rock-salt MgO, Sc-on-Mg substitution, N↑ − N↓ equivalent to 0 μB at q = +1 and 1 μB at q = 0 by DD-r2SCAN (remark: such values missed their lab check) => vertical defect-to-conduction-band transition energy, initial charge 0 2.67 eV, vertical emission energy for radiative capture of a hole by the defect in charge state 0 5.95 eV
sinoite (N₂OSi₂), P-on-Si substitution, N↑ − N↓ equivalent to 1 μB at q = 0 and 0 μB at q = -1 by r2SCAN (remark: one charge is never the lowest (negative U); it has rearranged away from the named sites; such energies were too low in their lab check) => vertical defect-to-conduction-band transition energy, initial charge -1 4.66 eV, vertical emission energy for radiative capture of a hole by the defect in charge state -1 0.96 eV
diamond cubic Si, Ge–Pt defect pair (Ge_Si–Pt_Si), N↑ − N↓ equivalent to 0 μB at q = 0 and 1 μB at q = -1 by r2SCAN (remark: the spin is unsure; the pair isn't bound at some charges; such energies were too low in their lab check) => vertical defect-to-conduction-band transition energy, initial charge -1 0.17 eV, vertical emission energy for radiative capture of a hole by the defect in charge state -1 0.60 eV
monoclinic ZrO2 (P21/c), Ti on Zr's site, net spin 1 μB at charge -1 and 2 μB at charge -2 by DD-r2SCAN (remark: such values missed their lab check) => vertical defect-to-conduction-band transition energy, initial charge -2 1.48 eV
monoclinic Ga₂O₃, Na-on-Ga substitution, Ga site type: 6 × O at mean 2.00 Å, spin polarization 1 μB at q = +1 and 0 μB at q = 0 by HSE06 (remark: the host also self-traps holes; such energies were too low in their lab check) => vertical photoionisation energy for hole release from charge state +1 2.24 eV
ordered Hf₀.₅Zr₀.₅O₂ (Pc, #7), N at an interstitial site, spin magnetic moments of 1 and 0 μB in charge states +4 and +3, respectively, metastable in charge state +4 by HSE06 (remark: one charge is never the lowest (negative U); the host also self-traps holes; such energies were too low in their lab check) => vertical photoionisation energy for hole release from charge state +4 1.43 eV
monoclinic HfO₂, W–H defect pair (W_Hf–Hᵢ), N↑ − N↓ equivalent to 1 μB at q = -2 and 0 μB at q = -3 by DD-r2SCAN (remark: such values missed their lab check) => vertical defect-to-conduction-band transition energy, initial charge -3 1.76 eV
diamond (C), B–H defect pair (B_C–Hᵢ), N↑ − N↓ equivalent to 0 μB at q = 0 and 1 μB at q = -1 by HSE06 (remark: the pair isn't bound at some charges; such energies were too low in their lab check) => vertical defect-to-conduction-band transition energy, initial charge -1 2.69 eV, vertical emission energy for radiative capture of a hole by the defect in charge state -1 2.61 eV
zinc-blende AsGa (F4̄3m, #216), B–vacancy defect pair (B_Ga–V_As), spin magnetic moments of 1 and 0 μB in charge states 0 and -1, respectively, metastable in charge state 0 by DD-r2SCAN (remark: the same atoms are lower as another defect; a lower electronic state was found; the pair isn't bound at some charges; such values missed their lab check) => vertical defect-to-conduction-band transition energy, initial charge -1 0.81 eV, vertical emission energy for radiative capture of a hole by the defect in charge state -1 0.54 eV
zinc-blende GaP (F4̄3m, #216), Ta-on-Ga substitution, N↑ − N↓ equivalent to 2 μB at q = 0 and 1 μB at q = -1 by HSE06 (remark: the spin is unsure; such energies were too low in their lab check) => vertical defect-to-conduction-band transition energy, initial charge -1 0.15 eV, vertical emission energy for radiative capture of a hole by the defect in charge state -1 2.11 eV
tetragonal SrTiO3 (I4/mcm), Pd on Ti's site, net spin 1 μB at charge -1 and 2 μB at charge -2 by HSE06 (remark: depends on the cell's size; may include a distortion of the host itself; such energies were too low in their lab check) => vertical defect-to-conduction-band transition energy, initial charge -2 2.27 eV, vertical emission energy for radiative capture of a hole by the defect in charge state -2 1.08 eV
A-La₂O₃, Ti-on-La substitution, N↑ − N↓ equivalent to 0 μB at q = -1 and 1 μB at q = -2 by HSE06 (remark: the spin is unsure; a lower electronic state was found; such energies were too low in their lab check) => vertical defect-to-conduction-band transition energy, initial charge -2 1.45 eV
α-GaN, Li–Zn defect pair (Li_Ga–Zn_Ga), spin magnetic moments of 1 and 2 μB in charge states 0 and -1, respectively, metastable in charge state -1 by HSE06 (remark: such energies were too low in their lab check) => vertical defect-to-conduction-band transition energy, initial charge -1 1.38 eV, vertical emission energy for radiative capture of a hole by the defect in charge state -1 1.83 eV
bromellite (BeO), H at an interstitial site, spin magnetic moments of 0 and 1 μB in charge states +1 and 0, respectively, metastable in charge state 0 by HSE06 (remark: one charge is never the lowest (negative U); such energies were too low in their lab check) => vertical defect-to-conduction-band transition energy, initial charge 0 6.19 eV, vertical emission energy for radiative capture of a hole by the defect in charge state 0 3.37 eV
wurtzite AlN (P63mc), Zn on Al's site next to interstitial H, net spin 0 μB at charge 0 and 1 μB at charge -1, in a metastable form at charge 0 by r2SCAN (remark: one charge is never the lowest (negative U); such energies were too low in their lab check) => vertical defect-to-conduction-band transition energy, initial charge -1 4.28 eV, vertical emission energy for radiative capture of a hole by the defect in charge state -1 0.62 eV
bixbyite In₂O₃, Re-on-In substitution, In site type: 6 × O at mean 2.19 Å, spin polarization 0 μB at q = +4 and 1 μB at q = +3 by r2SCAN (remark: the host also self-traps holes; such energies were too low in their lab check) => vertical photoionisation energy for hole release from charge state +4 0.86 eV
β-N₄Si₃ (P6₃/m, #176), C–vacancy defect pair (C_Si–V_N), N site, CN = 3 (Si), d_avg = 1.74 Å, M = 1 μB (q = -2), 0 μB (q = -3), metastable at q = -3 by DD-r2SCAN (remark: the same atoms are lower as another defect; such values missed their lab check) => vertical defect-to-conduction-band transition energy, initial charge -3 1.42 eV, vertical emission energy for radiative capture of a hole by the defect in charge state -3 5.53 eV
4H-CSi (P6₃mc, #186), Ge–S defect pair (Ge_Si–S_C), hh configuration (C at an h site, Si at an h site), magnetic moment 1 μB in charge state +1 and 0 μB in charge state 0 by HSE06 (remark: the pair isn't bound at some charges; such energies were too low in their lab check) => vertical defect-to-conduction-band transition energy, initial charge 0 0.93 eV, vertical emission energy for radiative capture of a hole by the defect in charge state 0 2.21 eV, vertical photoionisation energy for hole release from charge state +1 3.11 eV
rutile GeO₂, vacancy on the O sublattice, N↑ − N↓ equivalent to 0 μB at q = +2 and 1 μB at q = +1 by HSE06 (remark: one charge is never the lowest (negative U); such energies were too low in their lab check) => vertical defect-to-conduction-band transition energy, initial charge +1 2.39 eV, vertical emission energy for radiative capture of a hole by the defect in charge state +1 1.39 eV
O₄SiZr (I4₁/amd, #141), P-on-Si substitution, spin magnetic moments of 1 and 0 μB in charge states 0 and -1, respectively, metastable in charge state 0 by HSE06 (remark: one charge is never the lowest (negative U); it has rearranged away from the named sites; such energies were too low in their lab check) => vertical defect-to-conduction-band transition energy, initial charge -1 4.71 eV, vertical emission energy for radiative capture of a hole by the defect in charge state -1 1.75 eV
cubic O₃Y₂ (Ia3̄, #206), Sc-on-Y substitution, Y site type: 6 × O at mean 2.28 Å, spin polarization 1 μB at q = +1 and 0 μB at q = 0 by HISS (remark: the host also self-traps holes; such values missed their lab check) => vertical photoionisation energy for hole release from charge state +1 2.28 eV
wurtzite ZnO (P63mc), Os on Zn's site, net spin 2 μB at charge +2 and 3 μB at charge +1, in a metastable form at charge +2 by r2SCAN (remark: a lower electronic state was found; the spin is unsure; such energies were too low in their lab check) => vertical defect-to-conduction-band transition energy, initial charge +1 1.03 eV, vertical emission energy for radiative capture of a hole by the defect in charge state +1 0.23 eV
zinc-blende Si₀.₅Ge₀.₅, vacancy–H defect pair (V_Ge–Hᵢ), atomically ordered alloy, net magnetization 0 μB/cell (q = -1), 1 μB/cell (q = -2) by HSE06 (remark: the same atoms are lower as another defect; the spin is unsure; such energies were too low in their lab check) => vertical defect-to-conduction-band transition energy, initial charge -2 0.30 eV, vertical emission energy for radiative capture of a hole by the defect in charge state -2 0.79 eV
tetragonal rutile O₂Sn, P-on-O substitution, N↑ − N↓ equivalent to 1 μB at q = +4 and 0 μB at q = +3 by HSE06 (remark: it has rearranged away from the named sites; one charge is never the lowest (negative U); the same atoms are lower as another defect; an unsure charge correction; such energies were too low in their lab check) => vertical defect-to-conduction-band transition energy, initial charge +3 0.96 eV, vertical emission energy for radiative capture of a hole by the defect in charge state +3 1.90 eV
alpha-Al₂O₃ (R3̄c, #167), F–H defect pair (F_O–Hᵢ), spin magnetic moments of 1 and 0 μB in charge states -1 and -2, respectively, metastable in charge state -1 by DD-r2SCAN (remark: one charge is never the lowest (negative U); it has rearranged away from the named sites; such values missed their lab check) => vertical defect-to-conduction-band transition energy, initial charge -2 4.07 eV, vertical emission energy for radiative capture of a hole by the defect in charge state -2 6.08 eV
alpha-quartz O₂Si (P3₂21, #154), S–Zr defect pair (S_O–Zr_Si), N↑ − N↓ equivalent to 0 μB at q = 0 and 1 μB at q = -1 by HISS (remark: such values missed their lab check) => vertical defect-to-conduction-band transition energy, initial charge -1 2.50 eV, vertical emission energy for radiative capture of a hole by the defect in charge state -1 6.47 eV, vertical photoionisation energy for hole release from charge state 0 8.95 eV